Al₂In₄PNSb₄ [P4̄m2], 2 + 2 superlattice; DFT-LDA; electronic density of states near the Fermi level (within about 0.4 eV) 0.129 states/eV per atom
SnNiCuAg [Pm]; DFT (r2SCAN); electronic density of states near the Fermi level (within about 0.4 eV) 0.413 states/eV per atom
L10 PdNi, 1 + 1 superlattice; DFT (PBE); electronic density of states near the Fermi level (within about 0.4 eV) 1.473 states/eV per atom; DOS spin polarization near EF -57.99 %; maximum local spin moment 0.795 Bohr magnetons
PdTiHfZrSi₄ [Pm], 1 + 1 superlattice; DFT-LDA; electronic density of states near the Fermi level (within about 0.4 eV) 0.530 states/eV per atom
PdBr2 [R-3m]; r2SCAN+rVV10 (remark: doubtful); electronic density of states near the Fermi level (within about 0.4 eV) 1.361 states/eV per atom
TiSeS [P3m1], 3 + 3 superlattice; PBE+D3(BJ) (remark: doubtful); electronic density of states near the Fermi level (within about 0.4 eV) 0.289 states/eV per atom
Ta₂Zr₂C₂PN [P4/mmm], 1 + 1 superlattice; LAK; electronic density of states near the Fermi level (within about 0.4 eV) 0.330 states/eV per atom
MoNbSe₂S₂ [Pm], 2 + 2 superlattice; r2SCAN+D3(BJ); electronic density of states near the Fermi level (within about 0.4 eV) 0.419 states/eV per atom
NbWRe [Cmme], 2 + 2 superlattice; DFT-LDA; electronic density of states near the Fermi level (within about 0.4 eV) 0.618 states/eV per atom
4H-metallic silver; DFT (PBEsol) (remark: doubtful); electronic density of states near the Fermi level (within about 0.4 eV) 0.278 states/eV per atom
Li2Mg2BiAs [Pmm2], 3 + 3 superlattice; DFT (PBE); electronic density of states near the Fermi level (within about 0.4 eV) 0.134 states/eV per atom
ScLi [P4/nmm], 4 + 4 superlattice; DFT-LDA; electronic density of states near the Fermi level (within about 0.4 eV) 1.113 states/eV per atom
Zr2PdPtSi4 [Pm], 1 + 1 superlattice; LAK; electronic density of states near the Fermi level (within about 0.4 eV) 0.294 states/eV per atom
TaNbCN [Pmm2], 2 + 2 superlattice; r2SCAN+SOC; electronic density of states near the Fermi level (within about 0.4 eV) 0.505 states/eV per atom
Ni₂SeS [R3m], 2 + 2 superlattice; DFT (r2SCAN); electronic density of states near the Fermi level (within about 0.4 eV) 0.527 states/eV per atom
SnZrSi₄C₂Ge₄ [Pmm2], 1 + 1 superlattice; DFT (PBE) (remark: doubtful); electronic density of states near the Fermi level (within about 0.4 eV) 0.336 states/eV per atom
TaNbW2Ge2Si6 [Pc], 2 + 2 superlattice; DFT (PBE); electronic density of states near the Fermi level (within about 0.4 eV) 0.254 states/eV per atom
TiZrSi₂ [Pmc2₁], 4 + 4 superlattice; WC (remark: doubtful: the average over energy may be far from the value at the Fermi level itself, and can even change the other way); electronic density of states near the Fermi level (within about 0.4 eV) 0.380 states/eV per atom
NiYC₂ [Amm2]; r2SCAN+rVV10; electronic density of states near the Fermi level (within about 0.4 eV) 0.279 states/eV per atom
PtPdGeSi [Pm], 1 + 1 superlattice; DFT (r2SCAN); electronic density of states near the Fermi level (within about 0.4 eV) 0.247 states/eV per atom
Ti₆BSi₂ [P6̄2m]; DFT (PBE); electronic density of states near the Fermi level (within about 0.4 eV) 0.720 states/eV per atom
W₂ZrHfC₂ [P3m1], 2 + 2 superlattice; DFT (PBEsol); electronic density of states near the Fermi level (within about 0.4 eV) 0.509 states/eV per atom
Sn₂Co₄VTi [P4/mmm], 1 + 1 superlattice; LDA (VWN) (remark: doubtful); electronic density of states near the Fermi level (within about 0.4 eV) 0.899 states/eV per atom; DOS spin polarization near EF 10.52 %
Ni₂PtRuSi₄ [Pm]; revPBE; electronic density of states near the Fermi level (within about 0.4 eV) 0.333 states/eV per atom
TiCrCoNiSb2 [R3m], 1 + 1 superlattice; DFT-LDA; electronic density of states near the Fermi level (within about 0.4 eV) 0.557 states/eV per atom; DOS spin polarization near EF 80.62 %; maximum local spin moment 2.639 Bohr magnetons
MoTiS₄ [P6̄m2]; DFT-LDA; electronic density of states near the Fermi level (within about 0.4 eV) 0.224 states/eV per atom
WMoN₂ [P3m1], 2 + 2 superlattice; DFT (PBEsol); electronic density of states near the Fermi level (within about 0.4 eV) 0.386 states/eV per atom
W₂ZrHfN₄ [P3̄m1], 1 + 1 superlattice; DFT (r2SCAN); electronic density of states near the Fermi level (within about 0.4 eV) 0.299 states/eV per atom
TaInSeS [Pmm2], 1 + 1 superlattice; revPBE; electronic density of states near the Fermi level (within about 0.4 eV) 0.422 states/eV per atom
Zr₂CN [P4/nmm]; DFT (PBE); electronic density of states near the Fermi level (within about 0.4 eV) 0.222 states/eV per atom
Ru₄NbTaTi₂ [P4/mmm], 1 + 1 superlattice; DFT-LDA; electronic density of states near the Fermi level (within about 0.4 eV) 0.720 states/eV per atom
dhcp aluminium; DFT (PBEsol); electronic density of states near the Fermi level (within about 0.4 eV) 0.414 states/eV per atom